DFT results

Formula; Case; Theory; Remark; Result
cluster of 2 iridium atoms on the tungsten (110) surface with half a monolayer of oxygen ordered (2×1) in threefold hollow sites; lowest-energy configuration found, surface reaction allowed; DFT-PBEsol; "the same calculation in r2SCAN+rVV10 missed its lab check; it reacts with the surface, and a lower structure may well be missing"; "binding energy per atom against isolated adatoms (positive if bound) 0.07 eV; energy per atom relative to the bulk metal 0.76 eV"
2-atom Re cluster on clean TiSi2(001) in the C54 structure; most stable cluster geometry obtained, surface reaction not included; RPBE; "the same calculation in r2SCAN+rVV10 missed its lab check; rests on an intact structure that is metastable against reacting with the surface; the thin slab distorts; the surface is metastable, as it has a lower form"; "binding energy per atom against isolated adatoms (positive if bound) 0.33 eV; energy to detach one atom as an isolated adatom 0.67 eV; energy per atom relative to the bulk metal 1.72 eV; binding energy per atom against free atoms (positive if bound) 5.32 eV"